Simulation summary

HISS run on Cu5 Ni1 Rh4 in P3m1, No. 156, (0001) in-plane biaxial strain of -1% finished: computed electronic band gap = 0.0 eV
LDA run on C6H11NO2 in Pna21, No. 33, under an applied pressure of 6 GPa finished: computed electronic band gap = 4.4 eV
M06-HF run on Cd4 S3 Te1 in Cmmm, No. 65 finished: computed electronic band gap = 5.0 eV
r²SCAN+rVV10 run on Al1 O1 Zr2 in P63/mmc, No. 194, at the lattice parameters of Ti2AlO finished: computed electronic band gap = 0.0 eV